Computed values

- Ti5Au2Al [I4/mmm, no. 139]: HSEsol electronic DOS in a window of about ±0.2 eV centered on the Fermi energy 0.558 states/eV per atom
- Zr6NO2 [Pnnm], (001) surface, 9.7 Å film: GGA-PBEsol electronic DOS in a window of about ±0.2 eV centered on the Fermi energy 0.726 states/eV per atom